First-principles data

Calculations on tetragonal Mg₁₁Zn₄InS₁₆ (I4/mmm) with r²SCAN yield a compression modulus of 83 GPa. Calculations on orthorhombic V₃Mo₂Re₄N₈ (Pmn2₁) with r²SCAN yield a mass per unit volume of 11.40 g cm⁻³, a cohesive energy per atom of 6.14 eV atom⁻¹ and a N(E_F) of 0.19 per eV per atom. With r²SCAN+rVV10, we obtain for tetragonal Li₂MgNiAs₂ (I-42d) a shear elastic modulus of 33 GPa and a Young's modulus of 83 GPa. Calculations on monoclinic Ba₃(O₂)₇ (C2/m) with r²SCAN+rVV10 yield a cell volume per atom of 16.4 A^3/atom.